DFT results

We ran r2SCAN on orthorhombic Pt6Ni5Co in Immm, No. 71 and found that its ηQ(Co) is 0.12.
When the 121Sb Mössbauer spectrum of Ba2AgSb in Amm2 is calculated with r²SCAN+rVV10, the ηQ(Sb) is 0.17.